Calculated properties

[r2SCAN+rVV10 with HSE06 band edges] cubic Al4Sb3As (P-43m, no. 215), substitutional Na impurity at the Al site, an ordered alloy: zero-phonon line for hole capture in charge state -2 = 0.74 eV, lattice relaxation energy for hole capture by the -2 charge state = 0.14 eV, classical NMP hole-capture barrier (initial charge state -2) = 0.66 eV